At the the Bethe-Salpeter equation (on r²SCAN's bands, from G0W0's gap) level, cristobalite-type BPO4 (space group I-4) (gap: G0W0) shows a calculated optical gap (first bright exciton, based on the G₀W₀ band gap) of 10.80 eV.